Task: estimate the PBE result for spinel CdIn2Se4 in Fd-3m (+2.4% uniaxial strain along [111]).
Answer: volume 28.0 Å³/atom

Q: What does LDA give for BiSbTe3 in R3m?
A: The volume is 32.2 Å³/atom.

Q: What does PET-OMAD-S (machine-learned potential) give for InBiS2 in P3m1?
A: The volume is 37.2 Å³/atom.

Task: estimate the LDA result for TiMoN in I4̄m2, no. 119 (+1% axial strain in the [001] direction).
Answer: volume 11.5 Å³/atom